Simulation summary

Stillinger-Weber (force field) predicts that Cd5Hg2Se7 (space group R3m) has a bulk modulus of 53 GPa.
rVV10 predicts that ZrTaSe2Te2 (space group P-3m1) has an elastic constant C33 of 49.38 GPa, an elastic constant C44 of 14.93 GPa and a Poisson's ratio (Hill average) of 0.230.
PBEsol predicts that Hf2Zr3N4 (space group P-3m1) (-1.5% biaxial strain in the (0001) plane) (remark: doubtful: the average over energy may be far from the value at the Fermi level itself, and can even change the other way) has a density of states within about 0.2 eV of the Fermi level of 0.440 states/eV per atom.
LDA gives rhombohedral S2 Sc2 Se1 (space group R-3m, #166) a shear modulus (Hill average) of 24.00 GPa, a Young's modulus (Hill average) of 60.69 GPa, an elastic constant C11 of 123.7 GPa, an elastic constant C12 of 32.56 GPa and an elastic constant C13 of 15.55 GPa.
PBEsol predicts that AgSbO2 (space group R-3m) has a lowest optical phonon at the zone centre (negative if imaginary) of -152.1 cm⁻¹.
evGW0@r2SCAN predicts that trigonal S1 Te5 Zn6 (space group P3m1, #156) has a calculated smallest direct gap of 1.732 eV.
r2SCAN predicts that orthorhombic Mo1 Nb6 Ru1 (space group Fmmm, #69) has a lattice constant a of 6.458 Å, a lattice constant b of 6.460 Å, a lattice constant c of 13.07 Å, a density of 9.189 g/cm³ and a mean distance to the nearest neighbour of 2.791 Å.
HSE06+BSE predicts that trigonal Al1 O8 Tl1 W2 (space group P-3m1, #164) has a binding energy of the lowest direct exciton of 2.521 eV, an energy of the lowest bright exciton of 4.234 eV, an onset of strong absorption (10 per μm) of 5.048 eV, a reflectance at 589 nm of 9.091 % and a refractive index at 589 nm of 1.863.
LDA gives trigonal In3 Ni4 Sb1 Sn2 (space group P3m1, #156) (at the lattice parameters of Pd4In3Sn2Sb) a density of states within about 0.2 eV of the Fermi level of 0.465 states/eV per atom.
PBEsol predicts that ordered cubic perovskite Pb2InNbO6 has a calculated band gap of 2.47 eV.
PET-OMat-S (machine-learned potential) gives orthorhombic Li1 O4 Tc1 (space group Cmcm, #63) a volume of 14.1 Å³/atom.
HSE06 predicts that monoclinic Co2 Sc2 Zr3 (space group C2/m, #12) (at a pressure of 4.5 GPa) has a calculated band gap of 0.00 eV.
r2SCAN predicts that rhombohedral Ba6 O15 Pt5 (space group R32, #155) (remark: doubtful: a missing or small moment may come from starting with too little spin, or none) has a calculated band gap of 0.00 eV.
rMS-RPBEl predicts that HfZrNb2Ga2 (space group P4/nmm) has a density of states within about 0.4 eV of the Fermi level of 0.758 states/eV per atom.
PBEsol predicts that trigonal Ba3 Fe2 Se9 Sr1 (space group P3m1, #156) (remark: not the ground state) has a volume of 27.8 Å³/atom.
SCAN gives trigonal Al1 C2 Hf3 Ta2 (space group P3m1, #156) a density of states within about 0.2 eV of the Fermi level of 0.562 states/eV per atom.